| Formula | Space group | System | Method | Result |
|---|---|---|---|---|
| cubic MgYIr4 | #216 | - | LDA | average DOS within approximately ±0.2 eV of the Fermi level 0.914 states/eV per atom |
| TaNi5 | P-62m | -1.5% uniaxial strain along [0001] | OFR2 | average DOS within approximately ±0.2 eV of the Fermi level 0.753 states/eV per atom; E_strain 2.774 meV atom⁻¹; tension-positive uniaxial stress -4.619 GPa |
| tetragonal Zr3ScAg4 | #107 | - | HSE06 | average DOS within approximately ±0.2 eV of the Fermi level 0.510 states/eV per atom |
| tetragonal Nb3Au2 | #139 | - | r²SCAN | average DOS within approximately ±0.2 eV of the Fermi level 0.652 states/eV per atom; isotropically averaged Drude plasma energy 4.256 eV; intraband plasma frequency ωp (E ∥ ab) 4.593 eV; c-axis Drude plasma frequency 3.486 eV; product of resistivity and electron mean free path, averaged over directions 12.29 10⁻¹⁶ Ω m²; in-plane ρ0 × λ (⊥ c) 10.71 10⁻¹⁶ Ω m² |
| trigonal ordered CuGaS1.5Te0.5 | #156 | - | HSE06+D3(BJ) | average DOS within approximately ±0.2 eV of the Fermi level 0.061 states/eV per atom |
| MgPd2As | Fm-3m | - | HSE06 | average DOS within approximately ±0.2 eV of the Fermi level 0.279 states/eV per atom; average vF 8.522 10⁵ m/s |
| trigonal Pt3SSe2Te3 | #156 | - | rVV10 | average DOS within approximately ±0.2 eV of the Fermi level 0.353 states/eV per atom; G_Hill 27.71 GPa; Hill-averaged Young's modulus 70.95 GPa; elastic tensor component C11 143.6 GPa; elastic tensor component C12 50.90 GPa; elastic tensor component C13 36.31 GPa |
| Ag2CdPbTe4 | I-42m | - | SG4 | average DOS within approximately ±0.2 eV of the Fermi level 0.258 states/eV per atom |
| orthorhombic VPd2 | #71 | -2.4% strain applied along the [001] axis | AM05 | average DOS within approximately ±0.2 eV of the Fermi level 0.816 states/eV per atom; average vF 4.106 10⁵ m/s; E_strain 6.108 meV atom⁻¹; tension-positive uniaxial stress -6.029 GPa |
| Cu3Au-type ScIr3 | - | - | r²SCAN | average DOS within approximately ±0.2 eV of the Fermi level 0.978 states/eV per atom; average vF 4.101 10⁵ m/s |
| hexagonal HfAgNiAl | #186 | - | AM05 | average DOS within approximately ±0.2 eV of the Fermi level 0.580 states/eV per atom |
| monoclinic Hg2Al | #11 | lattice parameters set to Ag2Al values | r²SCAN | average DOS within approximately ±0.2 eV of the Fermi level 0.313 states/eV per atom |